DFT results

[the study of adsorption in BEEF-vdW (on RPBE's structures)] C40 NbSi2 (space group #180), (11-21)-oriented surface: BEEF-vdW error estimate for E_ads(O) = 0.23 eV
[the study of adsorption in BEEF-vdW (on RPBE's structures)] MnIr2 (space group #65), (311)-oriented surface, slab: large: BEEF-vdW error estimate for E_ads(O) = 0.22 eV
[the study of adsorption in BEEF-vdW (on RPBE's structures)] Pt3Ge2 (space group #63), (110)-oriented surface: BEEF-vdW error estimate for E_ads(O) = 0.32 eV, standard deviation σ_BEEF of the binding energy of adsorbed CO = 0.11 eV, σ_BEEF-vdW(ΔE_ads(O) − ΔE_ads(CO)) = 0.36 eV
[the study of adsorption in BEEF-vdW (on RPBE's structures)] Mn2CoSn3 (space group #65), (001)-oriented surface: BEEF-vdW error estimate for E_ads(O) = 0.19 eV